| formula | symmetry | method | remark | result |
|---|---|---|---|---|
| Ag (100) grown on Ca2PI (10-14), coincidence cell 2 | - | r²SCAN+rVV10 | - | shortest nearest-neighbour distance across the interface 2.53 Å; potential step due to the interface dipole 1.14 eV |
| Sr0.5Ca0.5SnO3/K0.5Ag0.5TaO3, coherently strained to (001)-oriented Sr0.5Ca0.5SnO3 | - | a dielectric-dependent hybrid + spin-orbit coupling | this method failed a lab check: barrier for electrons | CBO (K0.5Ag0.5TaO3 relative to Sr0.5Ca0.5SnO3) -0.188 eV |
| CaCu2O2 | I4_1/amd, #141 | DFT-r2SCAN | - | ε_misfit on Si(001) (best match with symmetry retained) 3.8 %; minimal coincident interface area (MCIA) with Si(001) at 2% tolerance 133 Å²; misfit strain for the best simple symmetry-preserving match to Si(001) 3.8 %; epitaxial strain on Si(001) (best simple match) 3.8 % |
| BiTaO4 (010)/AgInSe2 (101) heterojunction | - | r²SCAN+rVV10 with HSE06 band edges | - | VBO (BiTaO4 relative to AgInSe2) -1.31 eV; CBO (BiTaO4 relative to AgInSe2) 2.03 eV |
| Cmce LaOS(111) on Fm-3m AgBr(100), fit 2 | - | r²SCAN+rVV10 | - | ideal work of separation (W_sep) 0.946 J m-2; shortest nearest-neighbour distance across the interface 2.30 Å; potential step due to the interface dipole -1.87 eV |
| NaHoS2 (10-14) grown on SrTiO3 (100) | - | r²SCAN+rVV10 | - | ideal work of separation (W_sep) 1.79 J m-2; shortest nearest-neighbour distance across the interface 2.38 Å; potential step due to the interface dipole 0.373 eV |
| hexagonal YSi2 (10-10) grown on Si3Ge (210) [diamond structure (310)], coincidence cell 4 | - | r²SCAN+rVV10 | - | shortest nearest-neighbour distance across the interface 2.36 Å; potential step due to the interface dipole -0.0554 eV |
| Na2O (110) grown on Ge (110), coincidence cell 2 | - | r²SCAN+rVV10 | - | ideal work of separation (W_sep) 1.44 J m-2; shortest nearest-neighbour distance across the interface 1.93 Å; potential step due to the interface dipole -3.48 eV |
| orthorhombic zinc tin nitride | Pna2_1, #33 | an estimate of the branch point (r²SCAN) | - | branch-point energy relative to the valence band maximum 1.32 eV |
| MoO3 (100) grown on Sc2Se3 (001) | - | r²SCAN+rVV10 | - | ideal work of separation (W_sep) 0.511 J m-2; shortest nearest-neighbour distance across the interface 2.25 Å; potential step due to the interface dipole 1.24 eV |
| Pnnm RuAs2(010) on R3c LiTaO3(11-20) | - | r²SCAN+rVV10 | - | ideal work of separation (W_sep) 1.15 J m-2; shortest nearest-neighbour distance across the interface 2.03 Å; potential step due to the interface dipole 0.0145 eV |
| GeSn (Sn content 6.25%)/SiSn (Sn content 12.5%), coherently strained to (110)-oriented Si0.5Ge0.5 | - | HSE06 + spin-orbit coupling | - | CBO (Si0.875Sn0.125 relative to Ge0.9375Sn0.0625) -0.173 eV; VBO (Ge0.9375Sn0.0625 relative to Si0.875Sn0.125) 0.682 eV; calculated energy gap of Ge0.9375Sn0.0625 0.263 eV; calculated energy gap of Si0.875Sn0.125 0.771 eV |
| P63/mmc Hf(0001) on R-3m NiBr2(0001) | - | r²SCAN+rVV10 with HSE06 band edges | this method failed a lab check: a barrier's change between two metals on one substrate | Ec − EF at the interface 1.00 eV; EF − Ev at the interface 2.28 eV |
| Ta (110) on a cubic ZrO2 (110) substrate, coincidence cell 3 | - | r²SCAN+rVV10 with HSE06 band edges | this method failed a lab check: a barrier's change between two metals on one substrate | Ec − EF at the interface 0.941 eV; EF − Ev at the interface 4.05 eV |
| Ir (111) grown on Li3P (0001) | - | r²SCAN+rVV10 | - | shortest nearest-neighbour distance across the interface 2.33 Å; potential step due to the interface dipole 2.71 eV |
| PdS2/WSSe van der Waals heterostructure | - | r²SCAN+rVV10 with HSE06 band edges | this method failed a lab check: barrier for holes | VBO (WSSe relative to PdS2) 0.958 eV |
| R-3m Bi2Se3(0001) on Cmc21 HfGeTe4(010) | - | r²SCAN+rVV10 with HSE06 band edges | - | VBO (Bi2Se3 relative to HfGeTe4) -0.987 eV; CBO (Bi2Se3 relative to HfGeTe4) -1.42 eV |
| HgMgTe (Hg content 62.5%)/CdTe, coherently strained to (001)-oriented CdTe | - | HSE06 + spin-orbit coupling | - | CBO (CdTe relative to Hg0.625Mg0.375Te) 0.398 eV; VBO (Hg0.625Mg0.375Te relative to CdTe) 0.101 eV; calculated energy gap of Hg0.625Mg0.375Te 0.767 eV; calculated energy gap of CdTe 1.27 eV |
| BiTeBr/InSe van der Waals heterostructure | - | HSE06 with r²SCAN's spin-orbit shift | - | calculated energy gap of InSe 2.39 eV; calculated energy gap of BiTeBr 1.41 eV |
| Mg (0001)/single-layer antimonene contact | - | r²SCAN+rVV10 | - | unrelaxed separation energy per unit area 0.469 J m-2; interlayer distance 2.79 Å; contact work function 3.93 eV; shift of the vacuum level caused by the 2D overlayer 0.232 eV |
| Nb (110) grown on AlAs (110) | - | r²SCAN+rVV10 | this method failed a lab check: work of separation | ideal work of separation (W_sep) 2.47 J m-2 |
| cubic C (111) grown on MnO2 (101) | - | r²SCAN+rVV10 | - | shortest nearest-neighbour distance across the interface 1.40 Å |
| NaTmS2 (0001)/MgGeN2 (100) heterojunction | - | r²SCAN+rVV10 with HSE06 band edges | 4f levels left out | VBO (NaTmS2 relative to MgGeN2) 1.54 eV; CBO (NaTmS2 relative to MgGeN2) 0.537 eV |
| CsF (100)/SnO2 (100) heterojunction | - | r²SCAN+rVV10 with HSE06 band edges | - | VBO (CsF relative to SnO2) 2.07 eV; CBO (CsF relative to SnO2) 6.57 eV |
| Pbcn Mo2C(010) on Pm-3n Nb3Au(110) | - | r²SCAN+rVV10 | - | ideal work of separation (W_sep) 5.12 J m-2; shortest nearest-neighbour distance across the interface 2.14 Å; Φ(Mo2C) − Φ(Nb3Au) 0.168 eV |
| I4/mcm Mo5Si3(101) on P42/mnm MoO2(101), fit 2 | - | r²SCAN+rVV10 | - | ideal work of separation (W_sep) 3.16 J m-2; shortest nearest-neighbour distance across the interface 1.77 Å |
| Hf2S (0001) grown on ZnTe (110) | - | r²SCAN+rVV10 | - | shortest nearest-neighbour distance across the interface 2.75 Å; potential step due to the interface dipole 0.461 eV |
| TiN (100) grown on SrSi6N8 (100) | - | r²SCAN+rVV10 | this method failed a lab check: work of separation | ideal work of separation (W_sep) 1.62 J m-2 |
| I41/amd ScVO4(100) on R-3m RbErO2(0001) | - | r²SCAN+rVV10 | - | ideal work of separation (W_sep) 0.505 J m-2; shortest nearest-neighbour distance across the interface 2.98 Å; potential step due to the interface dipole 3.49 eV |
| HfSiS (001) grown on ZnF2 (100) | - | r²SCAN+rVV10 | - | shortest nearest-neighbour distance across the interface 2.13 Å; potential step due to the interface dipole 0.123 eV |
| Fm-3m PbSe(100) on I4/mmm SnF4(001) | - | r²SCAN+rVV10 with HSE06 band edges | - | VBO (PbSe relative to SnF4) 5.66 eV; CBO (PbSe relative to SnF4) 0.426 eV |
| Sb2S3 (100)/SrTiO3 (110) heterojunction | - | r²SCAN+rVV10 with HSE06 band edges | - | VBO (Sb2S3 relative to SrTiO3) 1.15 eV; CBO (Sb2S3 relative to SrTiO3) -0.402 eV |